Calculations on Gd3CuO6(01-1) in P-1 (top layer half a plane of CuO2, then GdO) with r²SCAN yield a specific surface energy of 1.54 J m⁻².
Calculations on oxygen-site nitrogen in Mg2ZnO3 in Cmc21 (4a (0, 0.33, 0.89)) with HSE yield an E(2+/1+) - E_VBM of 0.46 eV, an E_CBM - E(2+/1+) of 3.83 eV, an E(1+/0) - E_VBM of 0.84 eV, an E_CBM - E(1+/0) of 3.46 eV, an E(0/1-) - E_VBM of 2.49 eV and an E_CBM - E(0/1-) of 1.80 eV.